Simulation summary

Within optPBE-vdW, C4Cl6Ge2O4Ru [P21/c] (at 4 GPa) (remark: doubtful) is found to have a directionally averaged hole effective mass (harmonic mean) of 3.144 m0.
BeAs2 [C2/c, monoclinic] (-1.6% biaxial strain in the (001) plane) was studied in LAK, where its directionally averaged hole effective mass (harmonic mean) equals 0.219 m0.